Simulation summary

r²SCAN+U predicts that Ca3Mn3(AsO4)4 [P21/c] has an electron effective mass at 16° from the c axis of 0.52 m0 and an effective mass of electrons in the plane perpendicular to that direction of 0.47 m0. r2SCAN gives rhombohedral CdRuF₆ [R3̄, no. 148] a conduction-band effective mass parallel to the ab plane of 9.7 m0 and an effective mass of electrons along the crystallographic c axis of 12 m0. r²SCAN+rVV10 predicts that monoclinic PdPtS₄ [C2/m, no. 12] has a conduction-band effective mass normal to the (001) plane of 0.33 m0, an electron effective mass along the b axis of 0.84 m0 and an electron mass parallel to the a-axis of 0.85 m0. r²SCAN+rVV10 gives rhombohedral Na₂TlYBr₆ [R3, no. 146] a conduction-band effective mass parallel to the ab plane of 2.8 m0 and an effective mass of electrons along the crystallographic c axis of 3.5 m0. r²SCAN+rVV10 gives NaAuThTe3 [Cmcm] an electron mass parallel to the a-axis of 0.45 m0, an electron effective mass along the b axis of 0.92 m0 and an effective mass of electrons along the crystallographic c axis of 1.7 m0. r²SCAN+U gives triclinic FeV(PO₄)₂F₂ [P1̄, no. 2] an electron mass parallel to the a-axis of 1.7 m0, an electron effective mass at 20° from the c axis of 10 m0 and an effective electron mass at 9° to the b* axis of 16 m0. r²SCAN+rVV10 predicts that monoclinic C₁₆H₁₈N₄S₂ [P2₁/c, no. 14] has an electron effective mass along the b axis of 4.3 m0 and a conduction-band effective mass at 4° from [101] of 28 m0. r²SCAN+U gives monoclinic NaMnAs₂O₇ [C2, no. 5] a conduction-band effective mass at 21° from [101] of 1.0 m0, an electron effective mass along the b axis of 1.5 m0 and an effective mass of electrons in the [101̄] direction of 8.2 m0. r2SCAN predicts that monoclinic NaClF₆ [C2/m, no. 12] has an electron effective mass along the b axis of 2.4 m0, an electron effective mass at 17° from the c axis of 6.7 m0 and an electron mass in a direction 17° away from the perpendicular to the b–c plane of 16 m0. r²SCAN+rVV10 predicts that CsInS2 [C2/c] has a me* at 4° from the ab-plane normal of 0.40 m0 and an effective mass of electrons in the plane perpendicular to that direction of 0.30 m0. r2SCAN gives rhombohedral CsNa(BH₄)₂ [R3̄m, no. 166] a conduction-band effective mass parallel to the ab plane of 0.86 m0 and an effective mass of electrons along the crystallographic c axis of 0.77 m0. r2SCAN gives Rb3SiH7 [P4/mbm] a conduction-band effective mass parallel to the ab plane of 0.69 m0 and an effective mass of electrons along the crystallographic c axis of 0.77 m0.